| formula | system | theory | Δz of Pt from the topmost clean-surface atoms (positive outward) [Å] | distance of Pt from the ideal lattice position [Å] | closest platinum–silicon contact distance [Å] | Pt Bader charge [e] | maximum displacement of the host atoms [Å] |
|---|---|---|---|---|---|---|---|
| Pt in place of one Ti atom 4.6 Å below the Si/Ti-terminated C54-TiSi2(131) surface | axes a < b < c | rev-vdW-DF2 | -4.59 | 0.03 | 2.56 | -1.14 | 0.31 |